DFT results

| crystal | space group | system | method | density of states within about 0.4 eV of the Fermi level [states/eV per atom] |
|---|---|---|---|---|
| Sr₂N₂I | P-1 | - | vdW-DF-cx | 0.417 |
| AgInGa5 | P4/mmm | Pd substituting for Ag, 1 in 8 | DFT (PBEsol) | 0.366 |